formula  symmetry  method  result
Ta19Nb4TlBi  P4mm  r²SCAN  average surface energy γ_avg of the Wulff particle 0.57 J/m2; fraction of the Wulff shape covered by the predominant {hkl} family 83 %; Wulff shape flatness 8.73; crystal elongation from the Wulff construction 1; Wadell sphericity of the Wulff polyhedron 0.47
NaSrSnSe  F-43m  HSE06  calculated band gap Eg 1.00 eV
Rb2GdScO4  Pbcn  r2SCAN+rVV10  modulus of rigidity 54 GPa; elastic modulus (E) 137 GPa
MgTi2N3  P-3m1  r2SCAN, for its lowest face  specific surface energy 1.33 J/m2; work function 2.97 eV